{"formula": "initially unpassivated NiAl(110) with oxygen adsorbed to an areal density of 4.3 atoms/nm²", "case": "reaction H2O(g) → O(surface) + H2(g), 0.92 nm² surface cell", "xc": "r2SCAN+rVV10", "remark": "this method missed its lab check", "mean ΔE_rxn from zero up to this coverage [eV]": -1.18}
{"formula": "reaction Rh(acac)3(g) + 9/2 N2H4(g) → Rh(s) + 9 HCN(g) + 6 CO(g) + 15 H2(g)", "case": "acac: acetylacetonate", "xc": "RPBE//rev-vdW-DF2", "remark": "this method missed its lab check, putting depositions too far uphill", "reaction energy (electronic) [eV]": 16.41, "thermodynamic driving force as ΔG of reaction at 200 °C, each gas at 1 bar [eV]": -4.52, "thermodynamic driving force as ΔG of reaction at 300 °C, each gas at 1 bar [eV]": -7.99, "thermodynamic driving force as ΔG of reaction at 400 °C, each gas at 1 bar [eV]": -11.49}
{"formula": "P2O5-SiO2 glass with an atomic ratio Si:P of 8:1 (model composition Si32P4O74)", "case": "one NO molecule, one amorphous cell, at its Si9P1O10 ring bottleneck, nearest atom 1.48 Å from the center in the gas-free matrix, minimum penetrant–matrix distance N–O 2.53 Å", "xc": "transition-state theory on r2SCAN+rVV10", "remark": "not checked against measurements; the glass is a bond-switching model; the search can miss sites where the gas takes an electron or reacts; uncertain by an order of magnitude or more; a real film may be far more permeable", "log10 permeability coefficient (mol m⁻¹ s⁻¹ Pa⁻¹) for that cell at 25 °C, dilute gas": -27.6, "log10 permeability coefficient (mol m⁻¹ s⁻¹ Pa⁻¹) for that cell at 200 °C, dilute gas": -23.2, "log10 permeability coefficient (mol m⁻¹ s⁻¹ Pa⁻¹) for that cell at 400 °C, dilute gas": -20.9, "log10 permeability coefficient (mol m⁻¹ s⁻¹ Pa⁻¹) for that cell at 900 °C, dilute gas": -18.4}
{"formula": "a single W adatom on W(110) with Sb in a quarter of its top layer", "xc": "RPBE", "remark": "not checked against measurements; the adatom is metastable, as it's lower once it enters or rearranges the surface; it may sink or react before it hops; the adatom is partly embedded, or the surface buckles under it; the added element's arrangement is assumed", "Ea for hopping along the fast-diffusion direction [eV]": 1.225, "exchange-mechanism migration barrier of the adatom at the surface [eV]": 0.201}
{"formula": "adlayer of chd on Al-terminated RuAl(100)", "case": "1.07 nm² cell, chd: 1,3-cyclohexadiene", "xc": "RPBE//rev-vdW-DF2", "remark": "not checked against measurements; a forced packing, past saturation", "average chemisorption or physisorption energy per adsorbate at 3.7 per nm², negative if bound [eV]": 0.39}
{"formula": "the aqueous oxidation of the Si-H bond of Si(SiH3)3-H (a cluster model of silicon) by H2O2 with HF", "case": "3 further explicit waters, etchant at 1 mol/L, its parts already together, one-step oxidation", "xc": "ωB97M-V/SMD//B3LYP-D4", "remark": "this method missed its lab check; the change with temperature is unreliable; B3LYP-D4 and ωB97M-V disagree, so the saddle may be misplaced; probably too high, as this functional overestimates saddles with a long O-O bond", "Gibbs free energy barrier at 80 °C (largest rise from the reactants or any preceding minimum) [kJ mol⁻¹]": 173.1, "base-10 logarithm of the per-bond Eyring rate in s⁻¹ at 80 °C and a pre-associated etchant concentration of 1 mol L⁻¹": -12.7}
{"formula": "ordered Sc0.125Al0.875N", "sg": "Cm", "case": "tungsten dopant on an aluminum site, ordered-alloy cell, site 2a, N coordination number 4, mean interatomic distance to these N atoms 1.91 Å", "xc": "HSE06 hybrid DFT", "luminescence band width at room temperature for capture of an electron by the defect with charge +2 [eV]": 0.62}
{"formula": "gaseous MoPhCl5⁺", "case": "doublet, rearranged, cation of: pentachloro(phenyl)molybdenum", "xc": "ωB97X-D3(BJ)", "zero-point energy [eV]": 2.703}
{"formula": "Ga-doped m-ZrO2 (P21/c), 6.25 cat% Ga, with 1.56% compensating O vacancies", "case": "film constrained in plane to the (111) net of the polar phase, biaxially strained by +3%, own lowest-energy orientation, alloy modeled by one Zr30Ga2O63 SQS", "xc": "r2SCAN+rVV10", "remark": "not checked against measurements", "shortest pseudocubic lattice parameter [angstrom]": 4.998, "middle pseudocubic lattice parameter [angstrom]": 5.164, "length of the longest pseudocubic cell edge [angstrom]": 5.327}
{"formula": "hydrogen-passivated silicon (001) 2×1 surface at −1.5% strain parallel to the surface", "case": "reaction Si3H8(g) + H* → SiH3* + Si2H6(g) (exchange with a surface group; the molecule's Si atom gives one of its own H atoms to the leaving group, and takes the surface's) at a surface Si atom, 2.29 nm² surface cell", "xc": "ωB97M-V//r2SCAN+rVV10 with a CCSD(T) cluster correction", "remark": "not checked against measurements; a higher saddle may lie on the way", "barrier height referenced to the adsorbed state [eV]": 2.14, "relative energy of the transition state (zero = separated reactants) [eV]": 1.56, "reverse barrier height with respect to the products in their adsorbed state [eV]": 2.25, "overall activation energy, largest rise from any state to a later one, with desorption included [eV]": 2.14}
{"formula": "hydroxylated monoclinic HfO2(-111) with terminal and bridging OH densities of 2.3 and 2.3 nm⁻² respectively", "case": "band of the bend of OH bonded to Hf (one mode per cell) at the reacting site before the step O-H* + WF6 → O-WF5* + HF, cell area 1.3 nm²", "xc": "DFT (PBEsol)", "remark": "not checked against measurements", "integrated IR absorption intensity per cell, polarised along the surface normal [km/mol]": 16}
{"formula": "silicon dioxide", "sg": "P3121", "case": "α-quartz phase, under uniaxial compressive stress along [2-1-10]", "xc": "r2SCAN meta-GGA", "transverse strain ε_[01-10] under an applied compressive strain of 12% [%]": 2.8, "transverse strain ε_[01-10] under an applied compressive strain of 14% [%]": 3.4, "transverse strain ε_[01-10] under an applied compressive strain of 16% [%]": 4.0, "transverse strain ε_[01-10] under an applied compressive strain of 18% [%]": 4.6, "transverse strain ε_[01-10] under an applied compressive strain of 19% [%]": 4.9, "transverse strain ε_[01-10] under an applied compressive strain of 20% [%]": 5.2}